DFT results

[LDA] TiS₂ (titanium disulfide) (I4₁/amd, tetragonal), Ti-site Al, 1 in 8: ΔE_sub = 2.1 eV
[r2SCAN+SOC] YRh₂PtB (yttrium rhodium platinum boride) (P2/m, monoclinic), Y-site Zr, 1 in 6 (remark: doubtful: it includes the strain energy of another functional's geometry): ΔE_sub = 0.8 eV
[PET-MAD-S 1.6 (machine-learned potential)] intermetallic ScRh₂Pt (P4/mmm, tetragonal), Sc-site Ti, 1 in 8: ΔE_sub = 0.1 eV
[r2SCAN+SOC] Hf₂Ge (hafnium germanide) (I4/mcm, tetragonal), Hf-site Sb, 1 in 16 (remark: doubtful: it includes the strain energy of another functional's geometry): ΔE_sub = 2.1 eV
[PET-OMat-S (machine-learned potential)] GdNiZn (P31m), Ag substituting for Ni (9-fold site), 1 in 9: ΔE_sub = 0.5 eV
[HSE06] Al₂In₄P₃As₃ (P3m1, trigonal), Al-site Pb (site 1 of 2), 1 in 8 (remark: doubtful: it includes the strain energy of another functional's geometry): ΔE_sub = 2.0 eV
[SOGGA] ordered TaVGe₀.₅Si₀.₅ (P4mm, tetragonal), Ge-site In, 1 in 4 (remark: doubtful: it includes the strain energy of another functional's geometry): ΔE_sub = 2.4 eV
[SevenNet-0 (machine-learned potential)] rock-salt praseodymium monoxide, Pr-site La, 1 in 16: ΔE_sub = -0.2 eV
[r2SCAN] Y₂CS (R-3m, rhombohedral), C-site N, 1 in 7: ΔE_sub = -2.6 eV
[MACE-MPA-0 (machine-learned potential)] intermetallic Ta₃W₃Mo (R3m, rhombohedral), Mo-site Re, 1 in 4: ΔE_sub = -0.4 eV
[PBEsol] intermetallic Hf₄RhAu (P4/mmm, tetragonal), Hf-site Ti (13-fold site), 1 in 16: ΔE_sub = 0.2 eV
[BLYP] MgHgSe2 (P1), Zn substituting for Hg (site 1 of 2), 1 in 8 (remark: doubtful: it includes the strain energy of another functional's geometry): ΔE_sub = -0.9 eV
[PBEsol] Ga₅In₂P₃Sb₄ (Cm, monoclinic), P-site O (next to 4 In), 1 in 9 (remark: doubtful: it includes the strain energy of another functional's geometry): ΔE_sub = -0.9 eV
[r2SCAN+D3(BJ)] AuGa2 (I4/mmm), Cd substituting for Ga, under -1% of biaxial strain in the (001) plane, 1 in 16 (remark: doubtful: it includes the strain energy of another functional's geometry): ΔE_sub = 0.3 eV
[mBEEF] Sn6S2SeTe3 (C2/m), P substituting for Te (site 2 of 2), 1 in 9 (remark: doubtful: it includes the strain energy of another functional's geometry): ΔE_sub = 0.6 eV
[PBEsol] intermetallic Fe₆CoPd (R-3m, rhombohedral), Fe-site Ru (next to 1 Co, 10 Fe and 3 Pd), 1 in 24: ΔE_sub = 0.8 eV
[MACE-MPA-0 (machine-learned potential)] Ca4IrO6 (R-3c), Nb substituting for Ir, 1 in 4: ΔE_sub = -5.9 eV
[r2SCAN] Fe3O4 (Fd-3m), W substituting for Fe (4-fold site), 1 in 12: ΔE_sub = -0.4 eV
[PBEsol] In₄N₂PAs (P-42m, tetragonal), P-site S, 1 in 4: ΔE_sub = -1.2 eV
[PBEsol] Au5Ag5Sn2 (C2/m), Cd substituting for Au (next to 7 Ag, 3 Au and 2 Sn), 1 in 15: ΔE_sub = 0.0 eV
[LDA] CdZn₂Te₃ (cadmium zinc telluride) (C222₁, orthorhombic), Zn-site B (site 2 of 2), 1 in 8: ΔE_sub = 3.4 eV
[PBEsol] intermetallic Y₂IrNi₃Ga₄ (C222, orthorhombic), Ni-site Pt (4-fold site), 1 in 9: ΔE_sub = -1.0 eV
[r2SCAN] Na₄RuH₆ (sodium ruthenium hydride) (R-3c, rhombohedral), Ru-site Fe, 1 in 4: ΔE_sub = 1.3 eV
[SevenNet-0 (machine-learned potential)] Bi₃Se₃O (P6₃/m, hexagonal), O-site H, 1 in 4: ΔE_sub = 2.7 eV